{"formula": "RhPd", "sg": "P4/mmm, No. 123", "case": "lattice parameters set to CoPd values", "xc": "AM05", "near-Fermi-level density of states (DOS, window half-width ≈ 0.2 eV) [states/eV per atom]": 1.512, "average Fermi velocity [10⁵ m/s]": 4.014}
{"formula": "SiSn", "sg": "Pm-3m", "xc": "RPBE", "remark": "doubtful", "near-Fermi-level density of states (DOS, window half-width ≈ 0.2 eV) [states/eV per atom]": 0.534}